Calculated properties

formula	space group	system	theory	result
TiWSi4	F222	(110) surface, 4.1 Å film	GGA-PBE	mean distance to the nearest neighbour 2.561 Å; distance between the film's outermost nuclei 2.354 Å; shortest distance between two atoms 2.505 Å
FeB-type zirconium monosilicide(010)	-	9.5 Å film	GGA-PBE	mean distance to the nearest neighbour 2.566 Å; distance between the film's outermost nuclei 7.714 Å; shortest distance between two atoms 2.416 Å
NiSi2	Fm-3m	(111) surface, 15.6 Å film	GGA-PBEsol	mean distance to the nearest neighbour 2.315 Å; distance between the film's outermost nuclei 13.78 Å; shortest distance between two atoms 2.292 Å
Cu2 Sb2 Sr1(110)	P4/nmm, #129	6.8 Å film	r2SCAN meta-GGA	mean distance to the nearest neighbour 2.748 Å; distance between the film's outermost nuclei 4.946 Å; shortest distance between two atoms 2.548 Å
ScInO3	C2/m	(100) surface, 17.3 Å film	GGA-PBE	mean distance to the nearest neighbour 2.081 Å; distance between the film's outermost nuclei 15.91 Å; shortest distance between two atoms 2.001 Å
AgCoAl	I4mm	(100) surface, 5.8 Å film	GGA-PBEsol	mean distance to the nearest neighbour 2.433 Å; distance between the film's outermost nuclei 4.403 Å; shortest distance between two atoms 2.291 Å
O3-sodium cobalt oxide(11-20)	-	8.7 Å film	r2SCAN meta-GGA	mean distance to the nearest neighbour 1.974 Å; distance between the film's outermost nuclei 7.825 Å; shortest distance between two atoms 1.817 Å
Li1 P1 S3(110)	C2/m, #12	16.9 Å film	GGA-PBE	mean distance to the nearest neighbour 2.135 Å; distance between the film's outermost nuclei 15.29 Å; shortest distance between two atoms 1.968 Å
hexagonal molybdenum phosphide(11-20)	-	9.6 Å film	GGA-PBEsol	mean distance to the nearest neighbour 2.406 Å; distance between the film's outermost nuclei 8.293 Å; shortest distance between two atoms 2.357 Å
rock-salt HfC	Fm-3m	(110) surface, 9.7 Å film	DFT-LDA	mean distance to the nearest neighbour 2.200 Å; distance between the film's outermost nuclei 7.927 Å; shortest distance between two atoms 2.147 Å
Bi1 Sb1 Te3	P21/m, #11	nanosheet, 2 layers	PBE+D3(BJ)	mean distance to the nearest neighbour 3.030 Å; height between the outermost atoms 17.59 Å; mean spacing of the layers 10.12 Å
InGa3As4	Cm	(010) surface, 8.2 Å film	GGA-PBEsol	mean distance to the nearest neighbour 2.463 Å; distance between the film's outermost nuclei 6.841 Å; shortest distance between two atoms 2.420 Å